[PET-MAD-S 1.6 (machine-learned potential)] Si5GeN8 [Cc], -2.4% uniaxial strain along [100], other dimensions held: strain energy = 7.601 meV per atom, applied uniaxial stress (σ > 0 for tension) = -9.550 GPa
[GGA-PBE] Zr2TiHfS8 [C2/m, no. 12]: E_f = -1.47 eV atom⁻¹
[GLLB-SC] Sc2Ge2Te5 [P-3m1, no. 164], at 4 GPa: average electron effective mass = 0.43 m_e
[GGA-PBEsol] Zn4CdTe5 [I-4m2, no. 119], at 6 GPa: mean atomic volume = 26.4 A^3/atom